DFT results

Calculations on ordered ZnS₀.₅Te₀.₅ (space group P3m1) (+1.2% equibiaxial strain in (11-20)) with HSE06 yield a calculated direct gap Eg,dir of 1.033 eV, a total energy per atom referenced to zero strain of 2.374 meV atom⁻¹ and an average in-plane stress (σxx + σyy)/2 (tensile > 0) of 1.293 GPa.
With BEEF-vdW, we obtain for HfK₂BaSe₃S (space group P1) a calculated direct gap Eg,dir of 2.848 eV.
Calculations on ordered GaTe₀.₂₅Se₀.₂₅S₀.₅ (space group Cm) with HSEsol yield a calculated direct gap Eg,dir of 1.661 eV.
With HISS, we obtain for Pb5Se4Te (space group C2/m) (+1.5% uniaxial strain along [001]) a calculated direct gap Eg,dir of 0.981 eV, a total energy per atom referenced to zero strain of 1.065 meV atom⁻¹ and an axial stress under uniaxial loading (tensile positive) of 0.769 GPa.